| Formula | Case | Theory | Remark | Result |
|---|---|---|---|---|
| reaction Ru(C2H5)Cp(CO)2* + H* → RuCp(CO)2* + C2H6* on Ru(0001) | - | harmonic transition-state theory on r2SCAN+rVV10//rev-vdW-DF2 | the same calculation in rev-vdW-DF2 missed its lab check on barriers | log10(k<sub>f</sub>/s⁻¹) at 200 °C, per site at unit coverages 0.1; log10(k<sub>f</sub>/s⁻¹) at 300 °C, per site at unit coverages 2.5; log10(k<sub>f</sub>/s⁻¹) at 400 °C, per site at unit coverages 4.1; log₁₀(k_−1/s⁻¹), reverse step, per site with θ = 1 for each reacting adsorbate, T = 300 °C -6.7 |
| O-transfer step from adsorbed MoOF<sub>3</sub> to the Mo(111) surface, MoOF<sub>3</sub>* → MoF<sub>3</sub>* + O* | - | harmonic transition-state theory on RPBE//rev-vdW-DF2 | - | log10 k<sub>fwd</sub> (s⁻¹) at 200 °C 7.2; log10 k<sub>fwd</sub> (s⁻¹) at 300 °C 8.2; log10 k<sub>fwd</sub> (s⁻¹) at 400 °C 8.9; log₁₀(k_−1/s⁻¹), reverse step, per site with θ = 1 for each reacting adsorbate, T = 300 °C 4.0 |
| reaction Ni(tmeda)Cl2* + SiH3* → Ni(tmeda)Cl* + SiH3Cl* on Ni-terminated δ-Ni2Si(100) (axes b < a < c) | tmeda: tetramethylethylenediamine | harmonic transition-state theory on RPBE//rev-vdW-DF2 | - | log10(k<sub>f</sub>/s⁻¹) at 200 °C, per site at unit coverages -0.3; log10(k<sub>f</sub>/s⁻¹) at 300 °C, per site at unit coverages 2.2; log10(k<sub>f</sub>/s⁻¹) at 400 °C, per site at unit coverages 3.9; log₁₀(k_−1/s⁻¹), reverse step, per site with θ = 1 for each reacting adsorbate, T = 300 °C -3.1 |
| H-transfer step from adsorbed CH<sub>3</sub>CH to the Rh(211) surface, CH<sub>3</sub>CH* → CH<sub>2</sub>CH* + H* | - | harmonic transition-state theory on optB88-vdW//rev-vdW-DF2 | the same calculation in rev-vdW-DF2 missed its lab check on barriers | log10 k<sub>fwd</sub> (s⁻¹) at 200 °C 8.9; log10 k<sub>fwd</sub> (s⁻¹) at 300 °C 9.5; log10 k<sub>fwd</sub> (s⁻¹) at 400 °C 10.0; log₁₀(k_−1/s⁻¹), reverse step, per site with θ = 1 for each reacting adsorbate, T = 300 °C 7.5 |